Simulation summary

1. non-polar orthorhombic (Pbcn) HfO2 with Al on 3.12% of the cation sites and Ta on 3.12% of the cation sites, stress-free, one quasi-random Hf30AlTaO64 cell: r2SCAN+rVV10 volume per cation 36.01 Å^3
2. amorphous phase of In-Ga-Zn-O with 1:3:2 cation stoichiometry, O atom (bonded to 2 Ga and 2 Zn at 1.95 to 2.06 Å), quenched structure 3, no defects: HSE06 on r2SCAN geometries (remark: such values missed their lab check; a learned potential made the glass; the sign means little, as η is near 1) oxygen-17 quadrupolar coupling C_Q 1.64 MHz
3. amorphous phase of In-Ga-Zn-O with 5:1:6 cation stoichiometry, H atom (neighbours In at 1.81 Å (which has 4 O), In at 2.08 Å (5 O), In at 2.21 Å (3 O); nearest O at 2.47 and 2.63 Å) at an O vacancy holding one H (charge -1; as H on metal; the missing O was bonded to 3 In; nearest metals In at 1.9 Å, In at 2.2 Å, In at 2.4 Å, In at 2.5 Å and Ga at 3.6 Å): HSE06 on r2SCAN geometries (remark: such values missed their lab check, which had only other elements; a learned potential made the glass; it may ionize in a larger cell; metals trap two of the electrons, and in HSE06 such forms are almost never as stable as charge +1; includes a lasting rearrangement of the glass) C_Q (e²qQ/h) of ²H 0.054 MHz, EFG tensor asymmetry 0.49
4. amorphous indium gallium oxide with an atomic In:Ga ratio of 3:1, O atom (bonded to 1 In and 2 Ga; 3.38 Å from the defect) at interstitial H (charge +1; as a hydroxyl; nearest metals In at 2.6 Å, In at 2.7 Å, In at 2.8 Å, Ga at 2.9 Å and In at 3.5 Å): LAK on r2SCAN geometries (remark: such values missed their lab check; a learned potential made the glass) oxygen-17 quadrupolar coupling C_Q 4.92 MHz
5. amorphous InGaZnO$_{4}$, O atom (bonded to 1 In, 1 Ga and 2 Zn at 1.90 to 2.17 Å) (the higher in coupling of 2 such), quenched structure 5, no defects: r2SCAN (remark: such values missed their lab check; a learned potential made the glass) oxygen-17 quadrupolar coupling C_Q -2.88 MHz, EFG tensor asymmetry 0.54
6. amorphous HfO$_{2}$ with 6.7 OH per 100 Å² of surface, reaction O-H* + HfCpCl3 → O-Hf(C5H5)Cl2* + HCl (HfCpCl3 = trichloro(cyclopentadienyl)hafnium) at a full inhibitor layer of bis(dimethylamino)dimethylsilane (bound by SiMe2(NMe2)2 + H* → SiC4H12N* + C2H7N; 1.7 per nm²), less one molecule per cell,, 10 Pa gas pressure, 1.19 nm² cell: transition-state theory on r2SCAN+rVV10 (remark: not checked against measurements; from a constrained structure, not a true saddle; one patch of a glass that a learned potential made; the separated products may be too high; with estimated vibrations) lg(r$_{net}$ / s⁻¹) per site, competing pathways excluded, T = 150 °C 4.1, lg(r$_{net}$ / s⁻¹) per site, competing pathways excluded, T = 250 °C 4.0, lg(r$_{net}$ / s⁻¹) per site, competing pathways excluded, T = 350 °C 3.5
7. amorphous SiO$_{2}$ with 4.1×10¹⁴ OH/cm², reaction O-SiHMe2* + H2O → O-SiMe2(OH)* + H2 (co-reactant's ligand exchange; following O-H* + SiH2Me2 → O-SiHMe2* + H2; the grafted Si is bonded to one O of the surface), slab model with a 1.45 nm² lateral cell: r2SCAN+rVV10 (remark: one patch of a glass that a learned potential made) q$_{B}$(reacting Si, TS) 3.07 e
8. gaseous InMe3(OH2)⁻, doublet, in loosely held pieces, anion of: aquatrimethylindium: ωB97X-D3(BJ) zero-point vibrational energy 3.457 eV
9. the reaction CH3C(CH)CH2* → CH3C(CH)CH* + H* on Mo(321): optB88-vdW//rev-vdW-DF2 (remark: not checked against measurements) surface reaction energy ΔE, each adsorbate in its own cell -0.65 eV
10. gaseous WSF3⁻, singlet, anion of: trifluorosulfidotungsten: ωB97X-D3(BJ) Hirshfeld atomic charge of W 0.28 e, Hirshfeld atomic charge of S -0.45 e, min. signed Hirshfeld charge on one F atom -0.33 e, maximum Hirshfeld partial charge among the F atoms -0.25 e
11. amorphous In$_{2}$O$_{3}$, O atom (bonded to 4 In at 2.16 to 2.44 Å), quenched structure 3, no defects: r2SCAN (remark: such values missed their lab check; a learned potential made the glass) oxygen-17 quadrupolar coupling C_Q 2.87 MHz, EFG tensor asymmetry 0.65
12. gas-phase dissociative ionization e⁻ + IrMe3 → IrMe2⁺ + CH3 + 2 e⁻: ωB97M-V//ωB97X-D3(BJ) (remark: not checked against measurements; includes a large, rough spin-orbit shift) thermochemical threshold E$_{th}$(0 K) 10.50 eV
13. CsCl-type RuAl(110) with 8.0 H atoms per nm², deposited at random and annealed, mean of 2 samples, 101 Å² surface cell: r2SCAN + Boltzmann transport (remark: this method missed its lab check on pure metals) surface diffuseness 1 − p (0 = fully specular) 0.550, direction-averaged (ρ − ρ$_{bulk}$)·d per surface of a thick film 6.00 μΩ cm nm, thickness-normalized surface resistivity contribution, Δρ·t per surface, thick film, [001] current direction 2.10 μΩ cm nm, thickness-normalized surface resistivity contribution, Δρ·t per surface, thick film, [1$\bar{1}$0] current direction 9.89 μΩ cm nm
14. dissociative attachment (e + Zn(CF$_{3}$) → CF$_{3}$⁻ + Zn, gas phase): ωB97M-V//ωB97X-D3(BJ) (remark: not checked against measurements) thermochemical threshold E$_{th}$(0 K) -1.10 eV
15. gas-phase reaction InH2(tBu) → InH3 + Me2C=CH2: ωB97M(2)//PBE0-D3(BJ) (remark: not checked against measurements) ΔH$_{rxn}$ at 298 K 71.7 kJ mol⁻¹
16. amorphous phase of In-Ga-Zn-O with 5:1:3 cation stoichiometry, O atom (bonded to 2 In and 2 Zn; 3.00 Å from the defect) at an O vacancy holding one H (charge -1; as H on metal; the missing O was bonded to 1 Ga and 2 Zn; nearest metals Zn at 2.0 Å, Zn at 2.0 Å, Ga at 2.1 Å, In at 2.6 Å and Ga at 3.3 Å): r2SCAN (remark: not checked against measurements; a learned potential made the glass; metals trap two of the electrons, and in HSE06 such forms are almost never as stable as charge +1; without the cell's charged background, about 0.2 eV higher per unit of positive charge; with the core hole its sign may differ) initial-state O 1s core-level binding energy shift relative to the O average in the defect-free film -0.09 eV, initial-state O 1s core-level binding energy shift relative to the same atom in the defect-free structure 0.07 eV
17. ligand redistribution ReCl$_{5}$(g) + Si$_{2}$H$_{6}$(g) → ReHCl$_{4}$(g) + SiH$_{3}$SiH$_{2}$Cl(g): r2SCAN-D4//ωB97X-D3(BJ) (remark: not checked against measurements; strong spin-orbit coupling is left out) Δ$_{r}$H(298 K) -15.9 kJ mol⁻¹
18. α-Al$_{2}$O$_{3}$ (R$\bar{3}$c, no. 167), O vacancy defect (VO), charge +1, spin 1/2, about C2 symmetry, nucleus: O with 4 Al at 1.84 to 1.99 Å, 1.84 Å from the atom with the most spin, mean of 2 alike: HSE06 a$_{iso}$(¹⁷O) -9.77 MHz, ¹⁷O dipolar hyperfine coupling T (A∥ = a$_{iso}$ + 2T) -2.18 MHz, ¹⁷O quadrupole coupling constant 2.55 MHz, asymmetry parameter of the electric-field-gradient (EFG) tensor 0.44, Voronoi spin population of the atom 0.015 electrons, atomic s spin population ρ$_{s}$ (PAW sphere) 0.001 electrons
19. bond scission in adsorbed CH$_{2}$NH yielding CHNH* + H* on the Si/Ti-terminated (131) plane of the C54 polymorph of TiSi$_{2}$ (Miller indices for a < b < c): r2SCAN+rVV10//rev-vdW-DF2 (remark: the same calculation in rev-vdW-DF2 missed its lab check) reaction barrier measured from the adsorbed reactant 0.68 eV, apparent activation energy relative to the gas-phase reactant -1.77 eV
20. bare Ir(111), Ta atom (in Cl4Ta; bonded to 4 Cl, and to 3 Ir of the surface) of the adsorbed product of the step TaCl5 → TaCl4* + Cl*, coverage 0.98 per nm²: RPBE ΔSCF on r2SCAN+rVV10 geometries (remark: not checked against measurements; the product may have lower forms; less sure for a transition metal in a compound) Ta 4f7/2 CLS relative to Ta coordinated to 5 Cl in an isolated TaCl$_{5}$ molecule, with the pre-adsorption surface work function added -3.74 eV
21. Si, Au–B complex (AuSi–BSi), Cs configuration, almost trigonal C3v, q = 0: r2SCAN (remark: the ground state's spin is unsure; another spin is lower in r2SCAN) average B–Si bond length (3 bonds of the defect B, 64-site supercell, single k-point) 2.055 Å, net μ$_{spin}$ 2 μ_B
22. Si(001)-2x1:H containing one Sn atom in the subsurface position right below the reaction site, reaction H* + H* → H2(g) (recombinative desorption) at the two atoms of one dimer (Si-H and Si-H), slab model with a 2.36 nm² lateral cell: transition-state theory on rev-vdW-DF2//r2SCAN+rVV10 (remark: r2SCAN+rVV10 missed its lab check on barriers) lg(k/s⁻¹) at 400 °C -4.3, lg(k/s⁻¹) at 600 °C -0.3, lg(k/s⁻¹) at 800 °C 2.3, lg(k/s⁻¹) at 1000 °C 4.1
23. an adlayer of atomic I on Al-terminated γ-TiAl(110), 1.37 nm² cell: optB88-vdW//rev-vdW-DF2 (remark: not checked against measurements) E$_{f}$ per adsorbate at 0.7 nm⁻² (average, referenced to I2(g)) -1.50 eV, E$_{f}$ per adsorbate at 2.2 nm⁻² (average, referenced to I2(g)) -1.51 eV, E$_{f}$ per adsorbate at 3.7 nm⁻² (average, referenced to I2(g)) -1.52 eV
24. Mo-doped stepped Ru(10$\bar{1}$5) (one dopant atom on the Ru site 0.8 Å below the surface): RPBE on rescaled rev-vdW-DF2 geometries (remark: the same calculation in rev-vdW-DF2 missed its lab check on pure metals) energy to replace one ruthenium atom with molybdenum using the elemental solids as reservoirs -0.33 eV, segregation energy relative to the equivalent site 3.9 Å below the surface (negative if this site is favored) 0.01 eV